DFT results

According to PBE0@PBE, SnHfO3 [No. 148] (-3% biaxial strain in the (0001) plane) has a computed electronic band gap of 3.53 eV.
According to GLLB-SC, HfZrS3Se [No. 156] has a computed electronic band gap of 1.16 eV.
At the HSE06@PBE level, PbHfS3 [No. 62] (-1.5% uniaxial strain along [010], other dimensions held) shows a computed electronic band gap of 2.31 eV.
At the DFT-LDA level, a sheet of TiBr2 (on the lattice of ZrBr2) shows a computed electronic band gap of 0.23 eV.